| Formula | Space group | Case | Method | Remark | Result | experiment |
|---|---|---|---|---|---|---|
| BrCl4Na5 | I4/mmm, tetragonal | on the lattice of Ag5Cl4Br | DFT (PBEsol) | - | lowest ω_opt(Γ) (< 0 if imaginary) 42.05 cm⁻¹ | - |
| GeS4Sb2 | R3m, rhombohedral | - | DFT (LDA) | doubtful: it includes the strain energy of another functional's geometry | formation enthalpy -0.30 eV atom⁻¹ | - |
| AsBrCu2 | R3m, rhombohedral | - | PBE+D3 | without LO-TO splitting | maximum zone-center phonon frequency (no LO-TO splitting) 282 cm⁻¹ | - |
| wurtzite CdSe | - | - | DFT (PBE) | - | effective mass of electrons 0.06 m0 | electron mass = 0.13 m_e (at Γ) |
| S5SeSn3 | P3m1, trigonal | - | DFT (LDA) | doubtful: it includes the strain energy of another functional's geometry | formation enthalpy -0.48 eV atom⁻¹ | - |
| Ti2N2ClBr | Pmm2 | +1.5% biaxial strain in the (001) plane | GW (G0W0 from PBEsol) | - | calculated E_gap 1.54 eV | - |
| Gd3NdCu2Si6 | P6/mmm | - | PBE+U | - | formation enthalpy -0.71 eV atom⁻¹ | - |
| Se4WZr | P3m1, trigonal | - | PET-OMat-S (machine-learned potential) | doubtful: it includes the strain energy of another functional's geometry | formation enthalpy -0.74 eV atom⁻¹ | - |